DFT results

polar Pca2_1 Hf₀.₅Zr₀.₅O₂(001) slab between the Ti faces of two TiN(111) electrodes shorted together, 8 cation planes thick, ordered alloy, rock-salt TiN strained to fit the film, single domain, polarization counted from cubic fluorite, with Ga in place of all the outermost cations and 1/2 O removed for each outermost cation at its top interface, polarized toward the top interface / LDA on r2SCAN+rVV10 geometries (remark: not checked against measurements; an interface reacted) / normal component of the electric field within the film (negative if directed against the polarisation): 3.3 MV/cm
ferroelectric Pca2_1 Hf₀.₅Zr₀.₅O₂(001) film sandwiched between W(110) electrodes under short-circuit conditions, 8 cation planes thick, ordered alloy, bcc W strained to fit the film, abrupt single-domain model, polarization counted from cubic fluorite, with 1/6 O removed for each outermost cation at its top interface, polarized toward the top interface / r2SCAN+rVV10 (remark: not checked against measurements) / normal component of the electric field within the film (negative if directed against the polarisation): 1.9 MV/cm
(001)-oriented ferroelectric KNbO₃ film (P4mm) sandwiched between short-circuited iridium-terminated IrAl(001) electrodes, 16 cation planes, lower termination NbO₂, upper termination KO, CsCl-structured IrAl electrodes epitaxially strained to the film, no intermixing, single domain, P away from the lower interface / RPBE on r2SCAN+rVV10 geometries (remark: not checked against measurements; the electrode is strained by up to 6.1%; sensitive to the k-mesh; carriers spilled into the film in r2SCAN+rVV10, so barriers and fields reflect a pinned band edge, not the interface) / normal component of the electric field within the film (negative if directed against the polarisation): -1.3 MV/cm
a shorted capacitor of polar (Pca21) Hf0.5Zr0.5O2 (001) between TaN(001) electrodes, 8 cation planes thick, ordered alloy, rock-salt TaN strained to fit the film, abrupt single-domain model, polarization counted from cubic fluorite / TASK on r2SCAN+rVV10 geometries (remark: not checked against measurements; the electrode is strained by up to 6.9%) / normal component of the electric field within the film (negative if directed against the polarisation): -3.4 MV/cm
short-circuited metal-insulator-metal stack (metal: W(110), insulator: wurtzite Al₀.₆₇Sc₀.₃₃N(0001)), 8 cation planes thick, ordered alloy with zigzag chains of the rarer cation, bcc W strained to fit the film, abrupt single-domain model, with 2/3 N added for each outermost cation at its top interface, polarized away from the top interface / r2SCAN+rVV10 (remark: not checked against measurements; an electrode reconstructed) / normal component of the electric field within the film (negative if directed against the polarisation): -2.7 MV/cm
wurtzite Al₀.₆₇Sc₀.₃₃N(0001) film sandwiched between Ti-terminated TiN(111) electrodes under short-circuit conditions, 8 cation planes thick, ordered alloy with zigzag chains of the rarer cation, rock-salt TiN strained to fit the film, abrupt single-domain model, with Al in place of all the outermost cations at its top interface, polarized toward the top interface / RPBE on r2SCAN+rVV10 geometries (remark: not checked against measurements; the electrode is strained by up to 5.6%) / normal component of the electric field within the film (negative if directed against the polarisation): 5.8 MV/cm
a shorted capacitor of polar (Pca21) HfO2 (001) between Si-ended MoSi2(001) electrodes, 8 cation planes thick, tetragonal MoSi2 strained to fit the film, abrupt single-domain model, polarization counted from cubic fluorite / PBEsol on r2SCAN+rVV10 geometries (remark: not checked against measurements) / normal component of the electric field within the film (negative if directed against the polarisation): 5.2 MV/cm
a shorted capacitor of polar (Pca21) HfO2 (001) between Mo(110) electrodes, 8 cation planes thick, bcc Mo strained to fit the film, abrupt single-domain model, polarization counted from cubic fluorite, with 1 O added for each outermost cation at its top interface, polarized toward the top interface / LDA on r2SCAN+rVV10 geometries (remark: not checked against measurements) / normal component of the electric field within the film (negative if directed against the polarisation): 0.3 MV/cm
ferroelectric Pca2_1 Hf₀.₅Zr₀.₅O₂(001) film sandwiched between Ir(110) electrodes under short-circuit conditions, idealized single-domain stack with sharp interfaces, ordered alloy film of 8 cation planes, its in-plane lattice imposed on cubic close-packed Ir, polarization taken as the change from cubic fluorite / RPBE on r2SCAN+rVV10 geometries (remark: not checked against measurements) / normal component of the electric field within the film (negative if directed against the polarisation): 2.1 MV/cm
polar Pca2_1 HfO₂(001) slab between the Ti faces of two TiN(111) electrodes shorted together, 8 cation planes thick, rock-salt TiN strained to fit the film, abrupt single-domain model, polarization counted from cubic fluorite, with 1 O added for each outermost cation at its top interface, polarized away from the top interface / LDA on r2SCAN+rVV10 geometries (remark: not checked against measurements) / normal component of the electric field within the film (negative if directed against the polarisation): -1.3 MV/cm
shorted PbTiO₃-based FeCAP (P4mm phase, (001) orientation) with Pt(001) electrodes, 17 cation planes, PbO-terminated, fcc Pt strained to the film, abrupt single-domain model, Ba in place of all the outermost cations at the top interface, polarized away from the top interface / TASK on r2SCAN+rVV10 geometries (remark: not checked against measurements) / normal component of the electric field within the film (negative if directed against the polarisation): -2.2 MV/cm
a shorted capacitor of tetragonal (P4mm) KNbO3 (001) between V(001) electrodes, 16 cation planes thick, ending in NbO2 below and KO above, bcc V strained to fit the film, abrupt single-domain model, polarized away from the top interface, reached by spontaneous reversal from the opposite polarity / r2SCAN+rVV10 (remark: not checked against measurements; the electrode is strained by up to 5.8%; sensitive to the k-mesh; carriers spilled into the film in r2SCAN+rVV10, so barriers and fields reflect a pinned band edge, not the interface) / normal component of the electric field within the film (negative if directed against the polarisation): 0.5 MV/cm
a shorted capacitor of wurtzite Ga0.67Sc0.33N (0001) between V-ended VN(111) electrodes, 8 cation planes thick, ordered alloy with zigzag chains of the rarer cation, rock-salt VN strained to fit the film, single domain / LDA on r2SCAN+rVV10 geometries (remark: not checked against measurements; an interface reacted; rough, as the potential in the film isn't linear) / normal component of the electric field within the film (negative if directed against the polarisation): 0.1 MV/cm
a shorted capacitor of tetragonal (P4mm) BaTiO3 (001) between Pt(001) electrodes, 17 cation planes thick, ending in BaO, fcc Pt strained to fit the film, abrupt single-domain model, with La in place of all the outermost cations at its top interface, polarized away from the top interface / LDA on r2SCAN+rVV10 geometries (remark: not checked against measurements) / normal component of the electric field within the film (negative if directed against the polarisation): 0.4 MV/cm
short-circuited metal-insulator-metal stack (metal: Pt(111), insulator: wurtzite AlN(0001)), 8 cation planes thick, fcc Pt strained to fit the film, abrupt single-domain model, with 1/3 N added for each outermost cation at its top interface, polarized toward the top interface / PBEsol on r2SCAN+rVV10 geometries (remark: not checked against measurements; an electrode reconstructed) / normal component of the electric field within the film (negative if directed against the polarisation): -2.4 MV/cm
metal-ferroelectric-metal stack of (111)-oriented Pca2_1 Hf₀.₅Zr₀.₅O₂ and Rh(111) electrodes at zero bias, 6 cation planes thick, ordered alloy, fcc Rh strained to fit the film, abrupt single-domain model, polarization counted from cubic fluorite, with 1/2 O removed and 1/2 F added for each outermost cation at its top interface, polarized away from the top interface / TASK on r2SCAN+rVV10 geometries (remark: not checked against measurements) / normal component of the electric field within the film (negative if directed against the polarisation): 3.2 MV/cm